Simulation summary

With r2SCAN on r2SCAN+rVV10 geometries, we obtain for a Si atom (bonded to 3 H and N; one of 3 alike) of intact adsorbed trisilylamine on dried a-SiO2 slab with a free OH coverage of 1.4 nm⁻² and strained Si exposed at the surface (coverage 0.69 per nm²) (remark: one small patch, and a learned potential made the glass; the surface is metastable, as it has a lower form; at best metastable, as a reacted form is lower) a Q_Bader of Si (ground state) of 2.70 e, an atoms-in-molecules (AIM) charge on Si with the core vacancy present and its charge counted of 1.93 e, a screening electrons gained by the adsorbate with the core hole (Bader count, which overstates charge transfer) of 0.13 and an initial-state Si 2p3/2 CLS range over like atoms (max − min) of 0.05 eV.

With r2SCAN on r2SCAN+rVV10 geometries, we obtain for a surface Si atom (bonded to 3 Si, and to O of the adsorbate; 0.4 Å below the adsorbate-free surface's top heavy atom; one of 2 alike) beside intact adsorbed SO2 on clean Si(100)-p(2×2) with buckled dimers (coverage 0.85 per nm²) a Q_Bader of Si (ground state) of 0.70 e, an atoms-in-molecules (AIM) charge on Si with the core vacancy present and its charge counted of -0.36 e and an initial-state Si 2p3/2 CLS range over like atoms (max − min) of 0.21 eV.

With r2SCAN on r2SCAN+rVV10 geometries, we obtain for a surface Si atom (bonded to 3 N, and to N of the adsorbate; 1.3 Å below the adsorbate-free surface's top heavy atom) beside intact adsorbed Ti(NMe2)4 on non-crystalline Si3N4 functionalized with NH2 at 4.3 groups/nm² and NH at 4.3 groups/nm² (coverage 0.86 per nm²) (remark: one small patch, and a learned potential made the glass; the surface is metastable, as it has a lower form; partly dissociated, with a bond stretched by over 18%; a bond of the surface opens) a Q_Bader of Si (ground state) of 3.05 e and an atoms-in-molecules (AIM) charge on Si with the core vacancy present and its charge counted of 2.94 e.

With r2SCAN on r2SCAN+rVV10 geometries, we obtain for a Si atom (in C2H6ClSi; bonded to 2 C and Cl, and to Co of the surface) of reacted SiMe2Cl2 (split into C2H6ClSi (on Co) and Cl (on Co and Si)) on bare CoSi2(111), ending in a Si-Co-Si trilayer (coverage 0.91 per nm²) (remark: other products may be lower) a Q_Bader of Si (ground state) of 2.12 e, an atoms-in-molecules (AIM) charge on Si with the core vacancy present and its charge counted of 1.25 e and a screening electrons gained by the adsorbate with the core hole (Bader count, which overstates charge transfer) of 0.91.